First-principles data

compound	symmetry	case	method	average outward displacement of the defect's nearest neighbors [angstrom]	maximum host-atom displacement Δr_max [angstrom]
trigonal Sn5C3Ge2	#156	V_Sn× (site 1 of 5), 30-atom cell	r²SCAN	0.392	0.482
In5Al3As4Sb4	R3m	neutral In vacancy (site 1 of 5), 64-atom cell	r²SCAN	-0.209	0.389
Ga7AlTeSe7	P3m1	neutral Ga vacancy (site 4 of 7), 48-atom cell	r2SCAN+D3(BJ)	-0.589	1.197
trigonal Ti2V5W5	#156	W_Ti× (14-fold site), 36-atom cell	r²SCAN	-0.004	0.030
tetragonal Zr5Ag	#123	V_Zr× (site 1 of 3), 24-atom cell	r²SCAN	-0.022	0.056
monoclinic In3Al2Sb5	#8	In_Sb× (site 3 of 3), 30-atom cell	r²SCAN	-0.024	0.083
tetragonal vanadium(III) oxyfluoride	#92	Vac_F×, 24-atom cell	r²SCAN	0.005	0.099
HfPt4Se10	P-3m1	neutral Se vacancy (site 1 of 5), 45-atom cell	r2SCAN+D3(BJ)	-0.029	0.103
trigonal LaY2Ga6	#162	La_Y×, 27-atom cell	r²SCAN	0.029	0.035
monoclinic Ga6P3As2Sb	#6	Sb_As× (site 1 of 2), 24-atom cell	r²SCAN	0.126	0.146
tetragonal HfSn2SiO8	#119	V_Hf×, 48-atom cell	r²SCAN	-0.137	0.385
orthorhombic RhPt5In2	#55	Pt_Rh×, 32-atom cell	r²SCAN	0.014	0.022
SnGe3	R3m	neutral Ge-on-Sn antisite (site 1 of 2), 32-atom cell	r²SCAN	-0.118	0.156
Hf4Zr2CN5	C2/m	neutral N vacancy (site 3 of 3), 36-atom cell	r²SCAN	0.049	0.074
monoclinic Ti5Nb5Mo2	#12	V_Ti× (next to 6 Mo, 6 Nb and 2 Ti), 36-atom cell	r²SCAN	-0.027	0.186
Mn2FeTaO6	R3	neutral Mn-on-Fe antisite, 40-atom cell	r²SCAN	0.093	0.263